DFT results

## Rb₂SnI₂Br₄ in I4/m, No. 87
r²SCAN+rVV10 results
bulk modulus B: 15 GPa

## NiRuS₄ in P2₁/c, No. 14
r²SCAN results
bulk modulus B: 130 GPa

## La₃Ag₂Ga₄ in C2/m, No. 12
r²SCAN results
bulk modulus B: 65 GPa

## Sc₄Au₂ZnGa in R3̄m, No. 166
r²SCAN results
bulk modulus B: 98 GPa

## Y₂Ir₄Ge₃Si in P4̄m2, No. 115
r²SCAN results
bulk modulus B: 180 GPa

## anti-ThCr2Si2-type Er₂BiO₂ in I4/mmm, No. 139
r²SCAN results
bulk modulus B: 81 GPa

## GeV2O4F2 in Pnma
r²SCAN+U results
bulk modulus B: 117 GPa

## Sr₂RhPt₃ in R3̄m, No. 166
r²SCAN results
bulk modulus B: 130 GPa

## C₁₂H₈BrCuN₂ in P1̄, No. 2
r²SCAN+rVV10 results
bulk modulus B: 10 GPa

## LaPd₇ in Fm3̄m, No. 225
r²SCAN results
bulk modulus B: 146 GPa

## BaZnGa in Imm2, No. 44
r²SCAN results
bulk modulus B: 31 GPa

## Mn₄CoGaN₂ in P6̄m2, No. 187
r²SCAN results
bulk modulus B: 105 GPa